formula  space group  system  experiment  functional  remark  result
Al4P2AsSb  Cm  -  -  DFT-PBE  -  bulk modulus K 68 GPa
β-hafnium nitride bromide  #166  freestanding sheet, thickness of 3 layers  -  DFT (LDA)  -  electron affinity χ 4.50 eV
GaAl2N2As  #4  (100) surface plane, 5.2-Å-thick slab  -  PBE+D3(BJ)  doubtful: it includes the strain energy of another functional's geometry  surface energy σ 1.09 J/m²
Mg2CdZn3O6  P31m  (10-10) surface, 14.9 Å film  -  DFT (LDA)  -  electron affinity χ 4.30 eV
rhombohedral Bi2Se3  R-3m  sheet, 3 layers  -  DFT (LDA)  -  electron affinity χ 5.29 eV
CuCoTiO4  Imma  neutral Ti vacancy, 28-atom cell  -  DFT-PBEsol  -  net μ_spin per cell 4 Bohr magnetons; maximum local spin moment 0.398 Bohr magnetons
ordered Sc0.5In0.5N  #59  -  -  DFT (LDA)  -  hole conductivity effective mass (directional harmonic mean) 0.571 mₑ
wolframite-type scandium orthoniobate  #13  -  -  DFT-PBE  -  theoretical density 4.698 g/cm3; average distance from each atom to its closest neighbor 1.952 Å; cell parameter a 4.841 Å; lattice parameter b 5.752 Å; lattice parameter c 5.125 Å; angle between the a and c axes of the conventional cell 91.00 deg
ordered In0.5Ga0.5Se  #156  freestanding sheet, thickness of 3 layers  -  PBE0@PBE  doubtful  electron affinity χ 4.32 eV
In2AlNAs2  #44  Vac_N (q = 0) defect, periodic cell with 30 atoms  -  DFT (LDA)  -  density of states within about 0.4 eV of the Fermi energy 0.166 states/eV per atom
InGaNAs  #156  Vac_As (q = 0) defect, periodic cell with 36 atoms  -  DFT (LDA)  -  density of states within about 0.4 eV of the Fermi energy 0.097 states/eV per atom
La2HfTiO7  #74  -  -  hybrid DFT (HSE06)  -  calculated bandgap energy 4.76 eV
LaScO3  R-3c  -  -  BLYP  -  hole conductivity effective mass (directional harmonic mean) 0.862 mₑ
In2GeSiO7  #8  O_i (q = 0) defect, pure-element reservoirs, 33-atom supercell  -  MACE-MPA-0 (machine-learned potential)  -  formation energy E_f 1.56 eV
tetragonal γ-lithium metaaluminate  -  (001) surface plane, 9.4-Å-thick slab  -  DFT (r2SCAN)  -  electron affinity χ 2.13 eV
CoNiSi4  #166  As_Si defect (10-fold site), As doping level: 25%  -  DFT-PBE  -  density of states within about 0.4 eV of the Fermi energy 0.343 states/eV per atom
Mo3Al8  #12  Vac_Mo (q = 0) defect (12-fold site), periodic cell with 33 atoms  -  DFT-PBEsol  -  density of states within about 0.4 eV of the Fermi energy 0.246 states/eV per atom
carborundum (SiC)  #40  (100) surface plane, 7.2-Å-thick slab  SiC (hexagonal, P63mc): mean surface energy 3 J/m²  DFT-PBEsol  -  surface energy σ 0.79 J/m²
ZrTiNbN3  Imm2  (010) surface, 8.8 Å film  -  DFT-PBEsol  -  density of states within about 0.2 eV of the Fermi energy 0.476 states/eV per atom
Cu2ZrWO6  #148  (11-20) surface plane, 7.8-Å-thick slab  -  DFT-PBEsol  -  E_vac − E_VBM 5.63 eV
C54-titanium disilicide  -  (010) surface plane, 10.2-Å-thick slab  -  DFT-PBEsol  doubtful: it includes the strain energy of another functional's geometry  surface energy σ 2.24 J/m²
PtSeTe  #156  -  -  SCAN  -  density of states within about 0.4 eV of the Fermi energy 0.276 states/eV per atom
TiS  P-6m2  (11-20) surface, 4.9 Å film  -  DFT (LDA)  -  density of states within about 0.2 eV of the Fermi energy 1.032 states/eV per atom
Ta2MoCo9  R-3m  (0001) surface, 18.4 Å film  -  DFT-PBEsol  -  average distance from each atom to its closest neighbor 2.449 Å; slab thickness d between the centres of the outermost atoms 16.34 Å; min. internuclear distance 2.404 Å